Task: estimate the ωB97M-V//ωB97X-D3(BJ) result for gaseous NbCl5(PMe3) (name: pentachloro(trimethylphosphine)niobium) (remark: not checked against measurements).
Answer: vertical ionization energy 9.59 eV, adiabatic ionization energy 8.76 eV, vertical electron affinity 2.64 eV, adiabatic electron affinity 3.04 eV and anion vertical detachment energy 3.28 eV

Q: What does r²SCAN-D4//ωB97X-D3(BJ) give for gaseous WOCl4(py) (name: tetrachlorooxo(pyridine)tungsten) (remark: not checked against measurements)?
A: The vertical ionization energy is 9.57 eV, the adiabatic ionization energy is 9.18 eV, the vertical electron affinity is 2.67 eV, the adiabatic electron affinity is 2.94 eV and the anion vertical detachment energy is 3.10 eV.